Computed values

formula  space group  case  functional  remark  result
beta-Si₃N₄  -  interstitial O atom paired with a C substitutional on Si, charge -1, spin 1/2, about C1 symmetry  PBEsol on HSE06 geometries  this charge is never the stable one  spin population summed over all C atoms 0.00 electrons; spin population summed over all N atoms 0.97 electrons; spin population summed over all O atoms 0.00 electrons; spin population summed over all Si atoms 0.03 electrons
gaseous SnCl2(PMe3)  -  name: dichloro(trimethylphosphine)tin  ωB97X-D3(BJ)  -  centre-to-ligand Sn–Cl distance 2.423 Å; interatomic distance d(Sn-P) 2.631 Å; Cl–Sn–Cl angle 99 degrees; Cl–Sn–P valence angle 83 degrees
zb-ZnO:Na,Sc with Na on 4.17% and Sc on 4.17% of cation sites  -  stress-free, one quasi-random Zn44Na2Sc2O48 cell  r²SCAN+rVV10  -  effective coordination number (ECN) of Zn 4.0; mean Zn bond length 1.966 Å; effective coordination number (ECN) of Sc 4.0; mean Sc bond length 1.985 Å; effective coordination number (ECN) of Na 4.0; mean Na bond length 2.184 Å
InGaZnO₄ (amorphous, low density, 5.53 g/cm³)  -  O atom (bonded to 1 In and 2 Ga; 2.89 Å from the defect) at an O vacancy (charge +2; the missing O was bonded to 2 In and 2 Ga; nearest metals In at 2.3 Å, Ga at 2.5 Å, In at 2.6 Å, Ga at 3.0 Å and Ga at 3.3 Å)  DFT-r2SCAN  not checked against measurements; a learned potential made the glass; without the cell's charged background, about 0.2 eV higher per unit of positive charge; with the core hole its sign may differ  ΔEB(O 1s, initial state) with respect to the pristine-film O average 0.35 eV; O 1s binding energy shift in the initial-state approximation, relative to the same atom without the defect 0.18 eV
reaction Al(N(CH3)2)2(dmap)* → Al(N(CH3)2)2* + dmap* on Al/Ni-terminated NiAl(110)  -  dmap: 1-dimethylamino-2-propoxide  optB88-vdW//rev-vdW-DF2  this method puts whole depositions too far uphill  ΔE of reaction with adsorbates at infinite separation 0.55 eV
TaCl₄···CH₃Cl product complex formed by gas-phase abstraction from TaCl₅ by CH₃  -  doublet  PW6B95-D3(BJ)//ωB97X-D3(BJ)  not checked against measurements; strong spin-orbit coupling is left out  H(298 K) − ΣH(free reactants, 298 K) -33.4 kJ mol⁻¹
MoCl₂/MoSi₂(110) (tetragonal phase, Mo/Si-terminated)  -  -  rev-vdW-DF2  this method missed its lab check  formation energy relative to Mo(s), HCl(g) and H₂(g) -2.27 eV
an isolated pair of neutral Ar and Cd atoms  -  lowest electronic state found, relative to the separate atoms  scalar-relativistic r²SCAN  not checked against measurements  E_int at R = 3.5 Å 0.026 eV
OH-terminated amorphous HfO₂ (6.7 OH nm⁻²)  -  reaction [C6H6N]* + Hf(OtBu)4 → OtBu* + [C6H6N]Hf(OtBu)3 (Hf(OtBu)4 = tetrakis(tert-butoxo)hafnium) at a full inhibitor layer of aniline (bound by aniline + OH* → C6H6N* + H2O; 4.2 per nm²), less one molecule per cell,, 1.19 nm² cell  HSE06-D3(BJ)//r²SCAN+rVV10  not checked against measurements; one patch of a glass that a learned potential made  energy change of reaction from isolated reactants to adsorbed products 0.83 eV; reaction energy including product desorption, relative to the separated reactants 0.25 eV
gaseous FeCl2(CO)2  -  name: dicarbonyldichloroiron  ωB97M-V//ωB97X-D3(BJ)  a ground state's spin is unsure  positive-ion energy change on relaxing from the neutral's geometry -0.26 eV
hexagonal NbSi₂  P6₂22  Pt substitutional on Si  r²SCAN + defect scattering theory  not checked against measurements  direction-averaged residual resistivity per atomic percent in the dilute limit 67.5 μΩ cm per at.%; residual resistivity increase per at.% of defects along [100], dilute limit 75.4 μΩ cm per at.%; c-axis residual resistivity per atomic percent in the dilute limit 51.7 μΩ cm per at.%
amorphous mixed oxide of indium, gallium and zinc in the atomic proportions 1:2:1  -  Ga atom (bonded to 4 O; 3.45 Å from the defect) at an O vacancy (charge +2; the missing O was bonded to 1 In and 2 Ga; nearest metals Ga at 2.1 Å, In at 2.4 Å, Ga at 2.5 Å, Ga at 3.2 Å and Ga at 3.4 Å)  DFT-r2SCAN  not checked against measurements; a learned potential made the glass; without the cell's charged background, about 0.2 eV higher per unit of positive charge; with the core hole its sign may differ  ΔEB(Ga 1s, initial state) with respect to the pristine-film Ga average -0.05 eV; Ga 1s binding energy shift in the initial-state approximation, relative to the same atom without the defect 0.07 eV
rhombohedral Pb₂ZrTiO₆  R3m  Mo substitutional on Zr, with the pure elements as reservoirs  DFT-HSE06  a hybrid suits this metal reservoir poorly; not checked against measurements  E_form at the VBM (q = -3) 14.23 eV
CoAl  Pm-3m  free-standing 0.71 nm thick (100) film, 5 atomic layers, both faces Al-terminated, 300 K, current along [011]  RPBE on rescaled PBEsol geometries  not checked against measurements  ballistic-limit G/W 7.30 G₀/nm; G_ballistic/A 0.787 ×10¹⁵ S/m²; ballistic conductance per area normalized to the bulk value 1.88; (σ/τ)/(σ/τ)_bulk at equal constant τ 2.01; percentage of ballistic conductance carried by majority-spin electrons 84 %
bixbyite In₂O₃  -  interstitial F atom paired with a Ge substitutional on In, charge +1, spin 1/2, on the In site with 6 O at a mean 2.18 Å, about C1 symmetry, nucleus: Ge with 6 O at 1.86 to 2.00 Å, part of the defect, 1.89 Å from the atom with the most spin  DD-PBE0 on HSE06 geometries  a lower, rearranged state exists  nuclear quadrupole coupling constant CQ of ⁷³Ge 18.0 MHz; site spin magnetisation (Voronoi-cell integration) -0.011 electrons
wz-Al₀.₇₅Sc₀.₂₅N with Si and compensating vacancies on 12.5% and 4.17% of the cation lattice sites, respectively  -  stress-free, one quasi-random Al28Sc12Si6N48 cell, uniform polarization reversal through the layered hexagonal structure  DFT (LDA)  not checked against measurements; includes an atom's hop to another site  energy barrier to polarisation reversal, ΔEb 139.6 meV per formula unit; energy of the switched state referenced to the as-built state, dopants staying on the same sites 26.0 meV per formula unit; half of the polarisation reversal 2P_s along the c-axis 114.8 μC cm⁻²